Simulation summary

We ran r2SCAN+rVV10 on Heusler InCu2Ho and found that its G is 49 GPa and its Young's modulus E is 128 GPa.
We ran r2SCAN+rVV10 on InNa5S4 [#11] and found that its G is 13 GPa and its Young's modulus E is 33 GPa.
When Al2CuAgTe2Se2 [#5] is calculated with r2SCAN+rVV10, the G is 22 GPa and the Young's modulus E is 58 GPa.
We ran r2SCAN meta-GGA on Nb7B4C4 [Immm] and found that its G is 201 GPa and its Young's modulus E is 490 GPa.